DFT results

DFT-r2SCAN run on diamond-cubic germanium [Fd-3m], Mo at an interstitial site finished: distance from the Mo atom to its nearest neighbour, Ge (charge +1) = 2.46 Å